## SrCdC4 (Fmmm)
DFT-r2SCAN results
total magnetic moment per atom: 0.00 μ_B/atom

## cubic Ca4Ni7Ge6 (No. 229)
DFT-r2SCAN results
total magnetic moment per atom: 0.00 μ_B/atom

## orthorhombic ScHI2 (No. 71)
r2SCAN+rVV10 results
total magnetic moment per atom: 0.00 μ_B/atom

## Pb2OSe (P4/nmm)
r2SCAN+rVV10 results
total magnetic moment per atom: 0.00 μ_B/atom

## CrB-type ThPt
DFT-r2SCAN results
total magnetic moment per atom: 0.00 μ_B/atom

## monoclinic RbTlCr2O8 (No. 12)
r2SCAN+rVV10 results
total magnetic moment per atom: 0.00 μ_B/atom

## tetragonal BaPb2S3 (No. 139)
DFT-HSE06 results
total magnetic moment per atom: 0.00 μ_B/atom

## tetragonal TeCl4 (No. 92)
r2SCAN+rVV10 results
total magnetic moment per atom: 0.00 μ_B/atom

## BaGe2Cl6 (P-3)
r2SCAN+rVV10 results
total magnetic moment per atom: 0.00 μ_B/atom

## SrPd2Ag3 (Amm2)
DFT-r2SCAN results
total magnetic moment per atom: 0.00 μ_B/atom

## Li10Sc3TeBr17 (I4/mcm)
DFT-r2SCAN results
total magnetic moment per atom: 0.00 μ_B/atom

## orthorhombic URhC2 (No. 59)
DFT-r2SCAN results
total magnetic moment per atom: 0.00 μ_B/atom

## rhombohedral ordered InSe0.5S0.5 (No. 166)
DFT-r2SCAN results
total magnetic moment per atom: 0.00 μ_B/atom

## cubic ThPN3 (No. 221)
DFT-HSE06 results
total magnetic moment per atom: 0.00 μ_B/atom

## Zn2(Se2O4)(SeO3) (Cm)
r2SCAN+rVV10 results
total magnetic moment per atom: 0.00 μ_B/atom

## orthorhombic Ag2Bi2SeS3 (No. 44)
DFT-HSE06 results
total magnetic moment per atom: 0.00 μ_B/atom

## Ba(N3)Cl (P21/m)
DFT-HSE06 results
total magnetic moment per atom: 0.00 μ_B/atom

## Ca3Cd4 (I4/mmm)
DFT-PBE results
total magnetic moment per atom: 0.00 μ_B/atom

## hexagonal SrGaAl (No. 194)
DFT-r2SCAN results
total magnetic moment per atom: 0.00 μ_B/atom

## hexagonal Mn2SbTe (No. 187)
DFT-r2SCAN results
remark: the magnetic order is undecided
total magnetic moment per atom: 0.00 μ_B/atom

## KBa3S3Cl (R3m)
vdW-DF-cx results
total magnetic moment per atom: 0.00 μ_B/atom

## monoclinic NaCa3Cu2O6 (No. 8)
r2SCAN+rVV10 results
total magnetic moment per atom: 0.00 μ_B/atom

## kyawthuite (BiSbO4) (C2/c)
r2SCAN+D4 results
total magnetic moment per atom: 0.00 μ_B/atom

## orthorhombic RbI3 (No. 62)
r2SCAN+rVV10 results
total magnetic moment per atom: 0.00 μ_B/atom